Simulation summary

BaSrGa2Si2 in P-3m1 by DFT-r2SCAN → absolute value of the nuclear quadrupole coupling constant of strontium 7.37 MHz, highest pure quadrupole resonance frequency of strontium 1.23 MHz, EFG Vzz (Ga) 1.07 ×10²¹ V/m², η of the EFG at Ga 0.00, absolute value of the nuclear quadrupole coupling constant of gallium 4.43 MHz, highest pure quadrupole resonance frequency of gallium 2.22 MHz
Ba2CuZnO4 in P4/mmm by r2SCAN+U → absolute value of the nuclear quadrupole coupling constant of copper 29.8 MHz, highest pure quadrupole resonance frequency of copper 14.9 MHz, EFG Vzz (Zn) -21.2 ×10²¹ V/m², η of the EFG at Zn 0.00, absolute value of the nuclear quadrupole coupling constant of zinc 62.6 MHz, highest pure quadrupole resonance frequency of zinc 18.8 MHz
YMg4Pd15 in P4/mmm by DFT-r2SCAN → mean net atomic charge of Y from Bader analysis 1.73 e, mean net atomic charge of Mg from Bader analysis 1.62 e, mean net atomic charge of Pd from Bader analysis -0.55 e
Fr2TaF7 in C2/c by DFT-r2SCAN → avg. Bader vol. (Fr) 40.4 Å3, avg. Bader vol. (Ta) 8.6 Å3, avg. Bader vol. (F) 15.5 Å3